Calculated properties

ωB97M-V/SMD//B3LYP-D4 gives aqueous Ge–Si hydrolysis (cluster: Ge(OH)3-SiH3, model for: SiGe, reagent: H2O, assisting species: H3PO4) (1 M etchant, +3 explicit H2O, direct reaction, no adduct formed) (remark: this method missed its lab check) a reactant complex (RC) electronic energy relative to infinitely separated reactants of -44.9 kJ mol⁻¹, an electronic energy of the transition state in which Ge-O forms, Ge-Si breaks and 3 H are transferred, measured from the separated reactants of 130.2 kJ mol⁻¹ and an Eel(product complex) − Eel(separated reactants) of -51.8 kJ mol⁻¹.

r2SCAN+rVV10 predicts that Ti2/4H-SiC(0001):H (one H on each top-layer Si) (putative global minimum, including any reaction with the surface) (remark: this method missed its lab check; it reacts with the surface, and a lower structure may well be missing) has an energy released per atom when isolated adatoms aggregate into the cluster (positive if exothermic) of 0.98 eV.

PBE0-D3(BJ)/SMD//B3LYP-D4 predicts that the aqueous cleavage of the Si-H bond of Si(SiH3)2(OH)-H (a cluster model of silicon) by NH2O⁻ (3 further explicit waters, etchant at 1 mol/L, associative path) (remark: this method missed its lab check) has a Gibbs free energy of activation ΔG‡ at 25 °C for the greatest climb from the reactants or any previously reached minimum of 55.9 kJ mol⁻¹ and a log10 of the Eyring rate constant per bond (s⁻¹) at 25 °C and 1 M etchant of 3.0.

B3LYP-D4/C-PCM predicts that the second transition state in the aqueous cleavage of the Si-Si bond of SiF-Si across the dimer of a nine-atom cage cut from Si(100) and capped with H (a cluster model of silicon) by water (3 further explicit waters, in pure water, associative path; at this point: Si-Si breaks) has a Si–Si(leaving group) distance of 3.337 Å and a modulus of the imaginary frequency ωi of 62 cm-1.

ωB97M-V//ωB97X-D3(BJ) predicts that the gas-phase ion-pair formation e⁻ + Mg(OH)(dmap) → Mg(OH)⁻ + dmap⁺ (rearranged) + e⁻ (dmap: 1-dimethylamino-2-propoxo) (remark: not checked against measurements) has a thermochemical threshold at 0 K of 8.02 eV.

r2SCAN meta-GGA gives a Zn atom (bonded to 4 O; 2.49 Å from the defect) at an O vacancy with one H 4.2 Å away (charge -1; as H on metal; the missing O was bonded to 2 In and 2 Zn; the metals nearest to the vacant site are In at 1.6 Å, Zn at 2.0 Å, Zn at 2.5 Å, In at 3.1 Å and Zn at 3.3 Å) in amorphous In-Zn oxide (In:Zn = 1:2) (remark: such values missed their lab check; a learned potential made the glass; it may ionize in a larger cell; metals trap two of the electrons, and in HSE06 such forms are almost never as stable as charge +1) a ⁶⁷Zn quadrupolar coupling constant C_Q of 20.5 MHz and an EFG asymmetry parameter η of 0.88.

rev-vdW-DF2 gives SiH3CH3* scission to SiH2CH3* + H* on Si-terminated PtSi (011) (axis convention b < a < c) precovered by 17.7 Pt nm⁻² (supercell area of 1.58 nm²) (remark: this method missed its lab check on clean surfaces' barriers; no saddle was found on the path) a barrier along the proposed path, relative to the gas-phase reactant of -0.40 eV and a highest energy along the proposed pathway minus the clean-surface value, both relative to the gas phase of -0.44 eV.

r2SCAN meta-GGA predicts that an O atom (bonded to 2 In and 2 Zn; 3.35 Å from the defect) at interstitial H (charge +1; as a hydroxyl; nearest metals Ga at 2.5 Å, In at 2.7 Å, Ga at 2.9 Å, In at 3.1 Å and Zn at 3.1 Å) in amorphous InGaZnO4 cooled from the melt at 3 K/ps (remark: such values missed their lab check; a learned potential made the glass) has a ¹⁷O quadrupole coupling C_Q (eQV_zz/h) of -1.65 MHz and an EFG asymmetry parameter η of 0.87.

harmonic transition-state theory on optB88-vdW//rev-vdW-DF2 gives the IrH(PF3)4* → IrH(PF3)3* + PF3* step on the Si-terminated IrSi(011) surface, indexed with b < a < c (remark: the same calculation in rev-vdW-DF2 missed its lab check on barriers) a 200 °C forward rate constant, log10(k/s⁻¹) of 9.5, a 300 °C forward rate constant, log10(k/s⁻¹) of 10.1, a 400 °C forward rate constant, log10(k/s⁻¹) of 10.5, a log10 of the reverse rate constant in s⁻¹ at 300 °C, per site at unit coverages of -5.4 and a log10 of the reactive sticking coefficient at 300 °C of -0.1.

HSE06 hybrid DFT predicts that a Si vacancy near the interface of SiO2 on relaxed Si0.25Ge0.75(001) (1.0 Å into the Si0.25Ge0.75 from interface 1, at a site bonded to 1 Ge + 1 O + 2 Si) (remark: one site in one model; a nearby site is lower; a lower state of another sort isn't counted; includes a wider rearrangement of the stack; its rebonding leaves an atom further out short of a bond; this method missed its lab check) has an effective electron correlation energy, U_eff, of the defect in charge state +1 of 0.39 eV and an effective electron correlation energy, U_eff, of the defect in charge state 0 of 0.60 eV.

optB88-vdW//rev-vdW-DF2 gives the reaction Ni(acac)* + H* → Ni* + Hacac* on Al-terminated Ni2Al3(10-11) (Hacac: acetylacetone (enol), acac: acetylacetonate) (remark: this method puts whole depositions too far uphill) a reaction energy relative to isolated adsorbed species, without coadsorbate interactions of 0.82 eV.

r2SCAN meta-GGA gives the V_O + 2F defect close to the orthorhombic HfO2(100)/amorphous SiO2 interface (in orthorhombic HfO2, 0.3 Å from interface 1) (remark: one site in one model; a metastable level in HSE06; involves a charge at which the stack's own anions bond to each other; the same calculation in HSE06 missed its lab check) a thermodynamic transition level (+2/+1) with respect to the valence band maximum of orthorhombic HfO2 of 0.73 eV.